## trigonal ordered Sn0.5Ge0.5Se2 (space group P-3m1, trigonal), +2.4% uniaxial strain along [0001]
DFT-LDA results
volume: 23.3 Å³ per atom